DFT results

1. ordered WS<sub>0.75</sub>Se<sub>1.25</sub> (space group P3m1), P3m1 ordered phase, 15% dissimilar pairs: GFN1-xTB (tight binding) relative energy vs. the P3m1 ordering with 30% heteroatomic pairs 8.151 meV atom⁻¹